Calculated properties

compound  case  functional  remark  298 K enthalpy referenced to the isolated reactants [kJ/mol]
product complex of the gas-phase ligand exchange Ni(CH2CHCH2)Cp + SiCl(CH3)3 → NiCpCl + Si(CH2CHCH2)(CH3)3  in the singlet electronic state  PW6B95-D3(BJ)//ωB97X-D3(BJ)  not checked against measurements  13.6
product complex of the gas-phase abstraction MoH2(EtCp)2 + O → MoH(EtCp)2 + OH  total spin 1  r²SCAN-D4//ωB97X-D3(BJ)  not checked against measurements  -383.7